Computed values

r2SCAN+U run on monoclinic Fe9Mn3O16 (Pm) finished: magnetization M = 0.75 μ_B/atom
r2SCAN+U run on monoclinic NiB2O4 (C2/c) finished: magnetization M = 0.00 μ_B/atom
r2SCAN+rVV10 run on monoclinic InAgAsO5 (C2/m) finished: magnetization M = 0.00 μ_B/atom
r2SCAN run on trigonal AlMn6Nb2Ti3 (P-3m1) finished: magnetization M = 0.00 μ_B/atom
r2SCAN run on monoclinic IrNi2Fe2 (C2/m) finished: magnetization M = 1.72 μ_B/atom
r2SCAN+rVV10 run on tetragonal IrLaCl (P4/nmm) finished: magnetization M = 0.00 μ_B/atom
r2SCAN run on cubic Ir2Al2Ba3O12 (Pn-3m) finished: magnetization M = 0.00 μ_B/atom
r2SCAN run on rhombohedral OsTlO3 (R-3) finished: magnetization M = 0.60 μ_B/atom
r2SCAN+U run on orthorhombic VInO3 (Pcca) (remark: the magnetic order is undecided) finished: magnetization M = 0.40 μ_B/atom
r2SCAN run on Cr2Cu5Ga3 (C2/m) finished: magnetization M = 0.02 μ_B/atom
r2SCAN run on monoclinic Bi2Pb2Pd5CoSe4 (P2/m) finished: magnetization M = 0.00 μ_B/atom
r2SCAN+U run on orthorhombic CoO (Ama2) finished: magnetization M = 0.00 μ_B/atom
r2SCAN+U run on monoclinic CoWO6B (P21/m) finished: magnetization M = 0.00 μ_B/atom
r2SCAN run on Mg2Hf3Ta2N8H2 (R-3m) finished: magnetization M = 0.00 μ_B/atom
r2SCAN run on PdVSe4 (P63/mmc) (remark: the magnetic order is undecided) finished: magnetization M = 0.00 μ_B/atom
r2SCAN run on rhombohedral Ni3Ca6NaO12 (R32) finished: magnetization M = 0.00 μ_B/atom
r2SCAN run on orthorhombic V2ScNaO6 (Pmc21) (remark: the magnetic order is undecided) finished: magnetization M = 0.20 μ_B/atom
r2SCAN run on Ta4N (P-421m) finished: magnetization M = 0.00 μ_B/atom
r2SCAN run on monoclinic NbTaSi2N6 (P21) finished: magnetization M = 0.00 μ_B/atom
r2SCAN+U run on hexagonal Cr2O3 (P6322) finished: magnetization M = 0.00 μ_B/atom
r2SCAN+U run on orthorhombic SnFe2NiO6 (Pnnm) finished: magnetization M = 0.00 μ_B/atom
r2SCAN+rVV10 run on CuMgCrTe3 (R3m) (remark: the magnetic order is undecided) finished: magnetization M = 0.52 μ_B/atom
r2SCAN+rVV10 run on monoclinic ZrGaO4 (C2/m) finished: magnetization M = 0.00 μ_B/atom
HSE06 run on monoclinic Sc8MgK10GeS20 (P2/m) finished: magnetization M = 0.00 μ_B/atom
r2SCAN run on orthorhombic Rh6Mg5Sb (Immm) finished: magnetization M = 0.00 μ_B/atom
r2SCAN run on orthorhombic Mn3N (Amm2) finished: magnetization M = 0.00 μ_B/atom
r2SCAN+U run on triclinic Mo2Mg6O9 (P-1) finished: magnetization M = 0.00 μ_B/atom
r2SCAN run on rhombohedral Be3CO (R-3) finished: magnetization M = 0.00 μ_B/atom
r2SCAN run on ScZn2Ge3 (R-3m) finished: magnetization M = 0.00 μ_B/atom
PBEsol run on 4H-BaRhO3 (P63/mmc) (remark: the magnetic order is undecided) finished: magnetization M = 0.11 μ_B/atom
r2SCAN+rVV10 run on Bi2VTe5 (P-1) (remark: the magnetic order is undecided) finished: magnetization M = 0.20 μ_B/atom
r2SCAN run on FeCr3Te6 (P-31c) finished: magnetization M = 1.23 μ_B/atom